Calculated properties

Cu3PSe3S (010) surface (#8), outermost layer a half-occupied layer of CuSe, subsurface CuPSeS, from the bulk band edges; hybrid DFT (HSE06); electron affinity χ 4.74 eV
Cu2HgSiTeS3 (#8), Si-site Al (AlSi), in the growth that favours it most; r2SCAN with HSE06 band edges (remark: further charges may be stable); formation energy for EF in the middle of the band gap 0.62 eV